Calculated properties

| formula | system | functional | remark | net Co gain per ALD cycle at a substrate temperature of 200 °C [atoms/nm²] | net Si gain per ALD cycle at a substrate temperature of 200 °C [atoms/nm²] | net Co gain per ALD cycle at a substrate temperature of 300 °C [atoms/nm²] | net Si gain per ALD cycle at a substrate temperature of 300 °C [atoms/nm²] | net Co gain per ALD cycle at a substrate temperature of 400 °C [atoms/nm²] | net Si gain per ALD cycle at a substrate temperature of 400 °C [atoms/nm²] |
|---|---|---|---|---|---|---|---|---|---|
| thermally activated (plasma-free) ALD of CoSi on CoSi(100) exposing both Co and Si, half-cycles in the order Co₂(CO)₈, Si₂H₆ | doses: 10 Pa for 2 s then 100 Pa for 10 s, with 5 s purges | a mean-field microkinetic model on optB88-vdW//rev-vdW-DF2 (worse than guessing on published processes) | this model missed its lab check; growth from the precursor alone may be false; the model has no sink for the precursor's carbon, so any that stays limits growth; unlimited, CVD-like growth from an endless supply of gas, off the film's composition, with solid C favoured | 7.1 | 14 | 4800 | 9600 | 160000 | 310000 |